r2SCAN gives interstitial He in Ta3Al2C in P4132 a binding energy of one added He atom of -4.37 eV, a volume that one added He atom takes up of 5.8 Å³ and a change of the cell's net moment with one He atom added of 0.00 μB.
r2SCAN+rVV10 gives rhombohedral As1 Cs2 Li2 in R-3m, no. 166 a net magnetic moment of 0.00 μB/atom.
r2SCAN+rVV10 gives MgZnTi2O6 in R3 a density of 4.59 g/cm³, an energy above competing phases of -2 meV/atom and a cohesive energy of 6.05 eV/atom.
r2SCAN predicts that the (110) facet of tetragonal Ba1 Pt1 Si3 in I4mm, no. 107 has a work function of 3.42 eV.